Computed values

amorphous multicomponent oxide with In, Ga and Zn cations in a mole ratio of 3:2:1, In atom (bonded to 5 O; 2.51 Å from the defect) at interstitial H (charge +1; as a hydroxyl; nearest metals In at 2.3 Å, In at 2.5 Å, In at 2.6 Å, Zn at 2.7 Å and In at 2.8 Å); HSE06 on r2SCAN geometries (remark: such values missed their lab check, which had only other elements; a learned potential made the glass); ¹¹⁵In quadrupolar coupling constant C_Q -132 MHz